Simulation summary

At the r2SCAN meta-GGA level, Ag6GeMg5 (space group Immm) shows a silver 4d density of states at the Fermi energy per eV per silver atom of 0.028, a germanium 4s density of states at the Fermi energy per eV per germanium atom of 0.072 and a germanium 4p density of states at the Fermi energy per eV per germanium atom of 0.41. At the r2SCAN meta-GGA level, Ru3Sc2Sn5 (space group I-43m) shows a minimum ruthenium–tin bond distance d_min of 2.63 Å and a minimum scandium–ruthenium bond distance d_min of 2.88 Å. At the r2SCAN meta-GGA level, Sb2Sc2YZr (space group I4mm) shows a volume magnetization μ0M of 0.12 T and a degree of spin polarisation at the Fermi energy of 28 %. According to r2SCAN shifted to the HSE06 gap, CdF6Tc (space group R-3) has a refractive index extrapolated to infinite wavelength of 1.59, an ion-clamped dielectric constant of 2.54, an index of refraction at 589 nm of 1.61, a birefringence Δn at long wavelengths of 0.015, a Δn at 589 nm of 0.016 and a Vd of 50. According to r2SCAN+U, Ca2MnNbO6 (space group P21/m) has an elastic constant C11 of 251 GPa, an elastic constant C12 of 101 GPa, an elastic constant C13 of 111 GPa, an elastic constant C22 of 301 GPa, an elastic constant C23 of 99.6 GPa and an elastic constant C33 of 259 GPa. At the r2SCAN meta-GGA level, rutile platinum(IV) oxide shows a ρ_calc of 11.5 g cm⁻³. Experimentally, PtO2 (phase not stated) has a density of 10200 kg/m³ (298 K). At the r2SCAN meta-GGA level, Rh7V3 (space group C2/m) shows a L* value of 88, a CIE 1976 a* coordinate of 0.00, a CIELAB b* (+ yellow, − blue) of -1 and a CIELAB chroma C* of 1. At the r2SCAN+U+rVV10 level, CoMoO6Po (space group P21212) shows a principal component of the electric field gradient at the cobalt site of -6.25 ×10²¹ V/m², an asymmetry parameter η of the Co EFG tensor of 0.47, an abs(CQ) for Co of 63.5 MHz, a maximum cobalt nuclear quadrupole resonance (NQR) frequency of 13.3 MHz, a principal component of the electric field gradient at the molybdenum site of -11.3 ×10²¹ V/m² and an asymmetry parameter η of the Mo EFG tensor of 0.19. At the r2SCAN meta-GGA level, Hf3N6Sc2Y (space group C2/m) shows an elastic constant C46 of 14.2 GPa. According to r2SCAN meta-GGA, AuY2Zn3 (space group Fmmm) has a volume-normalised absorption cross-section of a small spherical particle in water over 400–700 nm of 31 μm²/μm³ and a volume-normalised absorption cross-section of a small spherical particle in water over 700–1350 nm of 5.5 μm²/μm³. According to r2SCAN meta-GGA, GeIn3O6 (space group Cmc21) has a daylight transmittance of a 10 nm film of 96 %, a bandwidth of hyperbolic dispersion of 0.00 eV and an avg. Im ε_inter for λ from 800 to 2500 nm of 1.9. At the r2SCAN meta-GGA level, In5Pt2Sc4 (space group P2/m) shows a mean net atomic charge of Sc from Bader analysis of 1.55 e, a mean net atomic charge of Pt from Bader analysis of -1.76 e and a mean net atomic charge of In from Bader analysis of -0.53 e.